DFT results

## one Co atom on free-standing pristine monolayer 1H-WSe<sub>2</sub>, at 6% biaxial tension
HSE06+rVV10 on r2SCAN+rVV10 geometries results
remark: not checked against measurements; may not be converged; a trap on the path costs more to leave; assumes that the spin changes freely
trans-sheet penetration energy barrier measured from the as-landed position: 0.73 eV

## lead zirconate titanate 50/50 (R3m), molybdenum substitutional on lead (Mo<sub>Pb</sub>), Wyckoff 3a site, 9-fold coordinated by O, mean neighbour distance 2.77 Å
r2SCAN meta-GGA results
nearest-neighbour distance d<sub>NN</sub> of Mo (neighbour: O), charge +4: 1.67 Å
distance of the Mo atom from the lattice site, charge +4: 1.04 Å
nearest-neighbour distance d<sub>NN</sub> of Mo (neighbour: O), charge +3: 1.67 Å
distance of the Mo atom from the lattice site, charge +3: 0.95 Å
nearest-neighbour distance d<sub>NN</sub> of Mo (neighbour: O), charge +2: 1.96 Å
distance of the Mo atom from the lattice site, charge +2: 0.77 Å

## wurtzite-type CoO(0001) surface with a bridging OH coverage of 5.7 nm⁻² (model of the native oxide of Co), reaction [C4H9S]* + Ru(EtCp)2 → EtCp* + [C4H9S]Ru(EtCp) (Ru(EtCp)2 = bis(ethylcyclopentadienyl)ruthenium) at a full inhibitor layer of butanethiol (bound by BuSH + OH* → C4H9S* + H2O; 5.7 per nm²), less one molecule per cell,, slab cell with a surface area of 1.40 nm²
HSE06-D3(BJ)//r2SCAN+rVV10 results
remark: not checked against measurements; from a constrained structure, not a true saddle
energy of the transition state with respect to the separated reactants: 6.49 eV
E<sub>a</sub> from the adsorbed state: 7.08 eV

## BO on the Al/Co-terminated (110) surface of CoAl
rev-vdW-DF2 results
smallest bond length between B of the adsorbate and Co of the surface: 1.89 Å
smallest bond length between B of the adsorbate and Al of the surface: 2.50 Å
B-O bond length of the adsorbed species: 1.27 Å

## reaction Rh(C2H4)2Cp(g) → Rh(s) + 23/4 C(s) + 13/4 CH4(g)
RPBE//rev-vdW-DF2 results
remark: this method missed its lab check, putting depositions too far uphill
reaction energy without zero-point or thermal corrections: -3.99 eV
reaction free energy at 200 °C with each gas at 1 bar: -5.27 eV
reaction free energy at 300 °C with each gas at 1 bar: -5.51 eV
reaction free energy at 400 °C with each gas at 1 bar: -5.74 eV

## low quartz (silicon(IV) oxide), aluminum substitutional on silicon (Al<sub>Si</sub>), charge 0, spin 1/2, about C1 symmetry, nucleus: O with 1 Si at 1.60 Å and 1 Al at 1.71 Å, 2.67 Å from the atom with the most spin
r2SCAN on HSE06 geometries results
remark: HSE06, which gave the structure, may spread the hole too far; in a test radical the isotropic part was over 25% off the all-electron value
a<sub>iso</sub>(¹⁷O): -22.9 MHz
¹⁷O anisotropic HFCC A<sub>aniso</sub> (A∥ = A<sub>iso</sub> + 2A_aniso): -26.9 MHz

## silicon–hydrogen bond cleavage by the HF<sub>2</sub>⁻ ion in water for silicon modeled as a Si(SiH<sub>3</sub>)<sub>3</sub>-H cluster, 3 additional explicit water molecules, 1 M etchant, associative mechanism
ωB97M-V/C-PCM//B3LYP-D4 results
remark: this method missed its lab check; the change with temperature is unreliable
lg(k/s⁻¹) per bond from Eyring theory at 80 °C and c(etchant) = 1 mol/L: -2.0

## bare Ru(0001) slab, reaction [C4H9S]* + HfCp2Cl2 → Cl* + [C4H9S]Hf(C5H5)2Cl (HfCp2Cl2 = dichlorobis(cyclopentadienyl)hafnium) at a full inhibitor layer of butanethiol (bound by BuSH → C4H9S* + ½ H2; 5.7 per nm²), at a gas pressure of 10 Pa, in a 1.57 nm² simulation cell
transition-state theory on rev-vdW-DF2//r2SCAN+rVV10 results
remark: not checked against measurements; from a constrained structure, not a true saddle; with estimated vibrations
log10(k/s⁻¹) from the adsorbed state at 250 °C: -63.8

## hydroxylated monoclinic HfO2(-111), with 2.3 terminal OH and 2.3 bridging OH per nm², Mo atom (bonded to 2 O and 2 Cl, and to 2 O of the surface) of intact adsorbed MoO2Cl2, coverage 0.76 per nm²
r2SCAN on r2SCAN+rVV10 geometries results
ground-state Bader charge of Mo: 2.60 e

## Al-substituted m-phase Hf<sub>0.5</sub>Zr<sub>0.5</sub>O<sub>2</sub> (P21/c) with an Al cation fraction of 18.8% and a compensating O-vacancy fraction of 4.69%, no applied stress, one SQS realization with cell contents Hf<sub>13</sub>Zr<sub>13</sub>Al<sub>6</sub>O<sub>61</sub>
HSE06 on r2SCAN+rVV10 geometries results
remark: not checked against measurements
energy relative to the polar orthorhombic Pca2_1 phase: -82.9 meV per formula unit

## electron-impact cracking of MoCl(OH) gas to MoCl⁺ + OH + 2e⁻
CCSD(T)//ωB97X-D3(BJ) results
remark: not checked against measurements
0 K thermochemical threshold energy: 12.23 eV

## Zn<sub>0.67</sub>Mg<sub>0.33</sub>O (wurtzite), Y content 8.33% of cation sites, compensating cation vacancies 4.17% of cation sites, 0 GPa, one Zn<sub>26</sub>Mg<sub>16</sub>Y<sub>4</sub>O<sub>48</sub> quasirandom supercell, spatially uniform +P to −P switching through P6_3/mmc
r2SCAN+rVV10 results
remark: this method missed its lab check; includes an atom's hop to another site; real films switch at far lower fields
intrinsic coercive field from max. dE/dP along the path, forward switching: 9.5 MV/cm
E<sub>c</sub> (intrinsic, max. path slope, backward): 8.9 MV/cm

## beta-trisilicon tetranitride, carbon–phosphorus complex (C<sub>Si</sub>–P<sub>Si</sub>), charge -3, C1 symmetry, local vibrational mode: the highest of 5 found about its light atoms, mainly a stretch of N-P
HSE06 at r2SCAN's lattice results
remark: the defect has a further local mode, which wasn't calculated; further local modes may be missing
harmonic wavenumber: 1407 cm⁻¹

## abstraction SiH<sub>3</sub>N(CH<sub>3</sub>)<sub>2</sub>(g) + O(g) → SiH<sub>2</sub>N(CH<sub>3</sub>)<sub>2</sub>(g) + OH(g)
r2SCAN-D4 on a saddle from the learned potential OrbMol-v2 results
remark: not checked against measurements; DFT didn't confirm this saddle
transition-state electronic energy relative to the separated reactants (triplet path): -47.8 kJ/mol

## the reaction chain-C6* → CCCCC* + C* on Co/Si-terminated CoSi(100), chain-C6: a chain of bare carbon atoms
rev-vdW-DF2 results
remark: not checked against measurements; the surface itself rearranges
ΔE of reaction with adsorbates at infinite separation: 0.93 eV

## aluminium nitride, potassium substitutional on aluminum (K<sub>Al</sub>), defect charge -2, conc. 1E20 cm-3, w/o free-carrier scattering, directional avg.
PBEsol (partly with r2SCAN force constants) + T-matrix and Boltzmann transport results
remark: the same calculation in r2SCAN missed its lab check on dopants that give free carriers; the defect's scattering is probably a little low
lattice thermal conductivity at 300 K with defect scattering from force-constant changes only: 117 W/m·K